DFT results

crystal & symmetry & method & remark & total magnetic moment per atom [μB per atom] \\
\hline
InSbSe2 & R3m & r2SCAN meta-GGA & - & 0.0 \\
ordered Ge0.875Si0.125AsSe & C2/c & r2SCAN+rVV10 & - & 0.0 \\
Tb4MgO4Cl6 & P-3m1 & r2SCAN meta-GGA & 4f moments left out & 0.0 \\
SbTeI & R3m & r2SCAN+rVV10 & - & 0.0 \\
YHfN2 & R-3m & r2SCAN meta-GGA & - & 0.0 \\
Ge(NH2)2 & Cmc21 & r2SCAN+rVV10 & - & 0.0 \\
KTlCl2 & Fm-3m & r2SCAN meta-GGA & - & 0.0 \\
alpha-LiGaO2 & - & HSE06 hybrid DFT & - & 0.0 \\